* rhombohedral CrFeGe$_2$Rh$_4$ (R$\bar{3}$m): DFT (PBE) density of states within about 0.2 eV of the Fermi level 0.869 states/eV per atom, spin polarisation near the Fermi level -18.24 %, largest spin moment on one atom 3.065 μB
* GaAlSe3 (Cm): AM05 (remark: doubtful) hole mass (harmonic mean over directions) 0.800 m_e